Calculated properties

We ran PBE on PdPtSbBi (space group P3m1) and found that its density of states within about 0.2 eV of the Fermi level is 0.530 states/eV per atom and its mean Fermi velocity is 7.235 10⁵ m/s.
We ran r2SCAN on YFeO₃ (space group Pm-3m) and found that its density of states within about 0.2 eV of the Fermi level is 0.330 states/eV per atom, its spin polarisation near the Fermi level is -44.10 % and its largest spin moment on one atom is 3.120 μB.
We ran PBE+SOC on AuNiPdSn (space group P3m1) (+2.4% biaxial strain in the (11-20) plane, other dimensions held) and found that its density of states within about 0.2 eV of the Fermi level is 0.537 states/eV per atom and its mean Fermi velocity is 4.391 10⁵ m/s.
When alpha-NiS (space group P63/mmc) (on the lattice of NiAs) is calculated with r²SCAN+rVV10, the density of states within about 0.2 eV of the Fermi level is 0.803 states/eV per atom, the mean Fermi velocity is 3.515 10⁵ m/s, the spin polarisation near the Fermi level is -14.72 % and the largest spin moment on one atom is 0.630 μB. Experiment gives unstrained NiS (B8, P63/mmc) an ordered moment of 1.5 μB (for Ni, 0 K).
We ran r2SCAN on WVCN (space group P2/m) and found that its density of states within about 0.2 eV of the Fermi level is 0.279 states/eV per atom.
When a nanosheet of Cr₃Se₄ is calculated with LDA, the density of states within about 0.2 eV of the Fermi level is 0.476 states/eV per atom, the spin polarisation near the Fermi level is 86.00 % and the largest spin moment on one atom is 3.837 μB.
We ran r2SCAN on Ti₃MoSi₃Ge (space group Pmm2) (+2.4% biaxial strain in the (100) plane, other dimensions held) and found that its density of states within about 0.2 eV of the Fermi level is 0.535 states/eV per atom, its energy relative to the unstrained cell is 16.04 meV/atom and its mean in-plane stress, positive in tension is 6.931 GPa.
We ran PBE on TiNiSi₄ (space group R-3m) and found that its density of states within about 0.2 eV of the Fermi level is 0.361 states/eV per atom.
When AlB2-type NbB₂ (space group P6/mmm) (at 10 GPa) is calculated with AM05, the density of states within about 0.2 eV of the Fermi level is 0.311 states/eV per atom and the mean Fermi velocity is 8.729 10⁵ m/s.
When NiIn₂SnO₆ (space group P-6m2) (+2.4% biaxial strain in the (0001) plane) is calculated with vdW-DF2, the density of states within about 0.2 eV of the Fermi level is 0.147 states/eV per atom.
We ran AM05 on TiPdGe (space group P-62m) (-1% uniaxial strain along [11-20]) and found that its density of states within about 0.2 eV of the Fermi level is 0.497 states/eV per atom.
When TiS₂ (space group P-3m1) (+1.5% biaxial strain in the (0001) plane) is calculated with GFN1-xTB (tight binding) (remark: doubtful: it relaxed to a cell whose proportions differ from the given one's by over 8%), the density of states within about 0.2 eV of the Fermi level is 0.416 states/eV per atom, the mean Fermi velocity is 0.983 10⁵ m/s, the energy relative to the unstrained cell is 3.233 meV/atom and the mean in-plane stress, positive in tension is 1.776 GPa.
When SnPb₄CGe₄ (space group R3m) is calculated with WC, the density of states within about 0.2 eV of the Fermi level is 0.216 states/eV per atom.
We ran AM05 on SrZnH4 (space group P4/mmm) and found that its density of states within about 0.2 eV of the Fermi level is 0.118 states/eV per atom.
When TiVO4 (space group Imm2) is calculated with PBE, the density of states within about 0.2 eV of the Fermi level is 0.465 states/eV per atom, the spin polarisation near the Fermi level is 94.67 %, the largest spin moment on one atom is 0.977 μB and the energy relative to the I-4m2 structure is -0.82 meV/atom.
We ran PBE on Ti₃VC₂N₂ (space group R3m) and found that its density of states within about 0.2 eV of the Fermi level is 0.403 states/eV per atom.
We ran PBEsol on hcp Nb (space group P6₃/mmc) and found that its density of states within about 0.2 eV of the Fermi level is 1.353 states/eV per atom, its mean Fermi velocity is 4.925 10⁵ m/s and its energy relative to the P6/mmm structure is 102.0 meV/atom.
We ran r2SCAN on B2 TiRu and found that its density of states within about 0.2 eV of the Fermi level is 0.238 states/eV per atom, its mean Fermi velocity is 6.667 10⁵ m/s, its Drude plasma energy (mean over directions) is 4.671 eV and its resistivity times mean free path, ρλ (mean over directions) is 16.79 10⁻¹⁶ Ω m².
We ran MS2 on L21 TaRu₂Al (at 5 GPa) and found that its density of states within about 0.2 eV of the Fermi level is 0.031 states/eV per atom.
We ran PBE on ScVPSb (space group P6₃mc) (at 10 GPa) (remark: doubtful) and found that its density of states within about 0.2 eV of the Fermi level is 0.274 states/eV per atom.
We ran r²SCAN+rVV10 on ordered Ge₀.₄Si₀.₆C (space group R3m) and found that its density of states within about 0.2 eV of the Fermi level is 0.117 states/eV per atom.
When WSiC₂ (space group P3m1) (+1.2% biaxial strain in the (10-10) plane) is calculated with PBEsol, the density of states within about 0.2 eV of the Fermi level is 0.347 states/eV per atom.
When half-Heusler CuCdSb is calculated with MS2, the density of states within about 0.2 eV of the Fermi level is 0.294 states/eV per atom and the mean Fermi velocity is 8.617 10⁵ m/s.
We ran SCAN on ordered Sn₀.₃₇₅Ge₀.₆₂₅ (space group P-43m) and found that its density of states within about 0.2 eV of the Fermi level is 0.043 states/eV per atom.
When Sn₂SbBr (space group Amm2) (at 1.5 GPa) is calculated with rVV10, the density of states within about 0.2 eV of the Fermi level is 0.321 states/eV per atom and the mean Fermi velocity is 5.585 10⁵ m/s.
When ordered W₀.₇₅Mo₀.₂₅C (space group Imm2) (-1.5% uniaxial strain along [100]) is calculated with PBEsol, the density of states within about 0.2 eV of the Fermi level is 0.160 states/eV per atom, the energy relative to the unstrained cell is 4.750 meV/atom and the uniaxial stress, positive in tension is -9.270 GPa.
When Nb₄N₅ (space group I4/m) (-4.5% biaxial strain in the (100) plane, other dimensions held) is calculated with LDA, the density of states within about 0.2 eV of the Fermi level is 0.199 states/eV per atom.
When ordered Mg₀.₇₅Zn₀.₂₅Se (space group Pm-3m) is calculated with PBEsol+D3(BJ) (remark: doubtful), the density of states within about 0.2 eV of the Fermi level is 0.057 states/eV per atom.
When Si₃CSn₂ (space group P3m1) is calculated with LDA, the density of states within about 0.2 eV of the Fermi level is 0.143 states/eV per atom, the shear modulus (Hill average) is 48.55 GPa, the Young's modulus (Hill average) is 122.5 GPa, the elastic constant C11 is 146.1 GPa, the elastic constant C12 is 53.23 GPa and the elastic constant C13 is 43.47 GPa.
We ran SCAN on Si₅C₃Ge₂ (space group I-4m2) (-0.8% biaxial strain in the (001) plane) and found that its density of states within about 0.2 eV of the Fermi level is 0.206 states/eV per atom.
We ran r2SCAN on Cu₂NF (space group P-4m2) and found that its density of states within about 0.2 eV of the Fermi level is 0.327 states/eV per atom and its mean Fermi velocity is 3.543 10⁵ m/s.
We ran vdW-DF-C09 on NiTe (space group P6₃/mmc) (on the lattice of CrTe) and found that its density of states within about 0.2 eV of the Fermi level is 0.872 states/eV per atom and its largest spin moment on one atom is 0.000 μB.